Crystal	Space group	Case	Functional	Result
(110) La5SiTe4 surface	I4/m	14.2 Å film	TM	workfunction 2.90 eV
Mg3V2O8	Cmce	Ag substituting for Mg (site 2 of 2), 1 in 6	Hartree-Fock	calculated E_LUMO − E_HOMO 12.59 eV